DFT results

Q: What does PBE+D3(BJ) give for In3GaSe3S (P3m1, trigonal) (+1% biaxial strain in the (0001) plane)?
A: The a is 3.967 Å, the c-axis length is 16.18 Å, the volumetric mass density is 5.144 g/cc, the mean nearest-neighbour distance is 2.596 Å, the distance from indium to the closest atom in its first coordination shell is 2.554 Å and the longest In–neighbour distance in the first coordination sphere is 2.788 Å.